Calculated properties

Formula & Symmetry & Case & Theory & Remark & Result \\
\hline
(010) HfCoSi surface & Pnma & 9.5 Å thin film & vdW-DF2 & - & surface energy 2.0 J/m2 \\
ScRhPtIn & - & (100) film, about 11 Å thick, with Cd for the outermost In & DFT-HSE06 & - & work function 3.9 eV \\
(110) Sr2AgGa surface & P4/mmm & 5.4 Å thin film & v2-sregTM & - & theoretical band gap 0.0 eV \\
AlIn2GaN4 & I-4 & - & DFT (LDA) & - & volume 13 Å³/atom \\
MgPd5Ga & P4/mmm & neutral Pd-on-Mg antisite, 28-atom cell, from the pure elements & rev-vdW-DF2 & doubtful: it includes the strain energy of another functional's geometry & defect formation energy 1.3 eV \\
(101) NbRu5Si4 surface & P4/mmm & 8.6 Å thin film & TM & doubtful: it includes the strain energy of another functional's geometry & surface energy 3.3 J/m2 \\
In4Ga3As3Sb4 & P1 & Cd substituting for In (site 1 of 4), 1 in 8 & BEEF-vdW & doubtful: it includes the strain energy of another functional's geometry & substitution energy 0.4 eV \\
ZrPd2Cu & Pmmn & - & DFT-HSE06 & - & density of states within about 0.4 eV of the Fermi level 0.334 states/eV per atom \\
Sc2V2O7 & C2/m & S-on-O substitution (2-fold site), 7.14% S doping & PBEsol+SOC & - & net spin moment of the cell 3.998 μB; largest spin moment on one atom 0.953 μB; largest orbital moment on one atom, in size 0.024 μB \\
Hf4Ti2OsRu & P4/mmm & - & DFT-r2SCAN & - & lattice constant a 3.220 Å; lattice constant c 7.077 Å; density 12.46 g/cm³; mean distance to the nearest neighbour 2.838 Å; mean distance from Ru to its 8 nearest neighbours 2.790 Å; mean distance from Os to its 8 nearest neighbours 2.790 Å \\
Ca2Ir2GaSi & P4mm & neutral Si-on-Ga antisite defect, 24 atoms per supercell & r²SCAN+SOC & - & density of states within about 0.4 eV of the Fermi level 0.405 states/eV per atom \\
Pb7S5Se2 & I4/mmm & neutral S-on-Se antisite, 28-atom cell, from the pure elements & DFT-PBEsol & - & defect formation energy -0.1 eV \\
Ni2PTe2 & P63/mmc & two-dimensional (2D) nanosheet, 1-layer & r²SCAN+D3(BJ) & - & energy of formation -0.2 eV/atom \\
Al2Si2P3Br3 & P31m & sheet, 4 layers & r²SCAN+D3(BJ) & doubtful & ionization energy 6.4 eV \\
(010) InAl2N3 surface & Cc & 14.6 Å thin film & r²SCAN+D3(BJ) & - & theoretical band gap 1.8 eV \\
Mg2Cd3HgTe6 & P-4m2 & Be substituting for Mg, 1 in 8 & PET-OMAD-S (machine-learned potential) & - & substitution energy 1.2 eV \\
BaSrPtO3 & C2/m & (100) surface, 6.5 Å film & DFT-HSE06 & - & ionization energy 3.0 eV \\
(110) Ag2HgGeS2Se2 surface & Fmm2 & 11.5 Å thin film & DFT-HSE06 & - & theoretical smallest direct gap 1.765 eV \\
Ti6Ag5Au3 & Amm2 & - & MACE-MPA-0 (machine-learned potential) & - & energy of formation -0.2 eV/atom \\
NaCd4As3 & R-3m & (11-20) surface, 6.7 Å film & DFT-r2SCAN & - & surface energy 0.6 J/m2 \\
(11-20) GaAl3AsSb3 surface & P3m1 & 6.4 Å thin film & DFT (LDA) & doubtful: it includes the strain energy of another functional's geometry & surface energy 0.6 J/m2 \\
La4RuCuAu2 & Pmm2 & - & vdW-DF-cx & - & density of states within about 0.4 eV of the Fermi level 0.804 states/eV per atom \\
NiAu2Zn & P4/mmm & neutral Ni-on-Au antisite defect, 32-site supercell, all Δμ = 0 relative to the elemental phases & DFT-HSE06 & doubtful: it includes the strain energy of another functional's geometry & defect formation energy 0.4 eV \\
Hf6RuS & P-1 & - & DFT-r2SCAN & - & volume 20 Å³/atom \\